{"formula": "C5H6N6S4", "sg": "P-1", "xc": "r²SCAN+rVV10", "dE_g/dP [meV/GPa]": -122, "calculated V(dE_g/dV) [eV]": 1.77, "calculated hydrostatic deformation potential of the lowest direct gap (dE/d ln V) [eV]": 1.73, "K [GPa]": 14.5}